Calculated properties

Formula & Space group & Case & Method & Remark & Highest optical phonon frequency at Γ [cm-1] \\
\hline
ScSbSe2Te & - & two-dimensional crystal & SevenNet-0 (machine-learned potential) & without LO-TO splitting & 224 \\
hexagonal Sc5GaN6 & P-6m2 & - & MACE-MPA-0+D3(BJ) (machine-learned potential) & without LO-TO splitting & 615 \\
orthorhombic ordered In0.5Ga0.5Se0.25Te0.75 & Fmm2 & +2.4% equibiaxial strain in (001), other strain components zero & DFT (PBE) & without LO-TO splitting & 229 \\
CsCl-type LaZn & Pm-3m & - & DFT (PBE) & without LO-TO splitting & 113 \\
defect chalcopyrite zinc indium selenide & - & +2% (001) biaxial strain & PET-OMAD-S (machine-learned potential) & without LO-TO splitting & 207 \\
YScN2 & P4/mmm & +2% uniaxial strain along [110], other dimensions held & DFT (PBEsol) & without LO-TO splitting & 521 \\
trigonal WSi3C4 & P3m1 & - & PET-MAD-S 1.6 (machine-learned potential) & without LO-TO splitting & 854 \\
GeSiO4 & Pmn21 & +3% shear strain between [001] and [100] & CHGNet 0.3.0 (machine-learned potential) & without LO-TO splitting & 849 \\